Crystal & Case & Method & Remark & Result \\
\hline
HfO2 (polar orthorhombic Pca2₁) doped with Sr on 6.25% of the cation sublattice and charge-balanced by vacancies on 3.12% of O sites & (111) layer under equibiaxial strain of +2%, one Hf30Sr2O62 special quasi-random cell, domain-wall-free switching through Pbcm with oxygen displaced across the cation layers & r²SCAN & not checked against measurements; the polar phase is strongly distorted & switching barrier 164.2 meV per formula unit; energy of the reversed state relative to the start, with the dopants left in place 3.5 meV per formula unit; spontaneous polarization (half the charge switched along c) 73.6 μC/cm² \\
the reaction Al(CH3CH(CH2)CH3)I* → AlI* + CH3CH(CH2)CH3* on Al-terminated D023-ZrAl3(110) & - & harmonic transition-state theory on rev-vdW-DF2 & this method missed its lab check on barriers & log10 of the forward rate constant in s⁻¹ (200 °C) 7.1; log10 of the forward rate constant in s⁻¹ (300 °C) 8.0; log10 of the forward rate constant in s⁻¹ (400 °C) 8.6; log10 of the backward rate constant in s⁻¹ (300 °C, per site at unit coverages) 11.8 \\